Simulation summary

According to SCAN, a two-dimensional (2D) nanosheet of InTe (space group R3m, #160) (3L) (remark: doubtful) has a CBM depth below vacuum of 4.22 eV.
At the GGA-PBEsol level, a (0001)-oriented hcp Cu surface (d_slab = 10.3 Å) shows an E_vac − EF of 4.95 eV. Experiment gives Cu (Fm-3m) a work function of 4.7 eV (photoelectric).
According to GGA-PBEsol, a neutral O vacancy (next to 4 Mg and 2 Zn) in Mg5Zn2O7 (space group C2/m, #12) (56 atoms per supercell, pure elements as reference) has a ΔEf of 5.53 eV.
At the GGA-PBE level, F substituting for H in MoH (space group P42/mmc) (12.5% F) shows a near-Fermi-level density of states (DOS, window half-width ≈ 0.4 eV) of 0.487 states/eV per atom.
According to GGA-PBE, a (11-20)-oriented InGaNAs surface (space group R3m, #160) (d_slab = 7.4 Å) has an ionization potential of 4.59 eV.
At the r2SCAN+SOC level, a (010)-oriented orthorhombic PtSi surface (space group Pnma, #62) (d_slab = 3.6 Å) shows an E_vac − EF of 5.15 eV. In the lab, PtSi (Pnma) shows a work function of 5.4 eV (approximate mid-value of reported values).
At the GGA-PBE level, a (100)-oriented K2PdAs2 surface (space group Cmcm, #63) (d_slab = 13.2 Å) shows a CBM depth below vacuum of 2.31 eV.
At the GGA-PBEsol level, a (10-10) film of Ru (about 12 Å thick) shows an E_vac − EF of 4.93 eV.